We ran HSE on cubic tin rhenium fluoride (SnReF6) (space group Fm-3m) and found that its theoretical electronic band gap is 4.13 eV. We ran HSE on monoclinic scandium gallium chloride (ScGa2Cl5) (space group C2/c) and found that its theoretical electronic band gap is 3.30 eV. When triclinic C8H10N4O4 (space group P-1) is calculated with HSE, the theoretical electronic band gap is 3.74 eV. When cubic Nb-Fe-Ga compound NbFe4Ga (space group F-43m) is calculated with HSE, the theoretical electronic band gap is 0.00 eV.